Task: estimate the DFT-r2SCAN result for Zn3BeS4 (P-43m, #215).
Answer: ρ 3.81 g/cm3, E_compound − E_competing phases 20 meV atom⁻¹ and cohesion energy 3.53 eV/atom

Q: What does DFT-r2SCAN give for Ti9SnO20 (C2/m)?
A: The ρ is 4.55 g/cm3, the E_compound − E_competing phases is 23 meV atom⁻¹ and the cohesion energy is 6.55 eV/atom.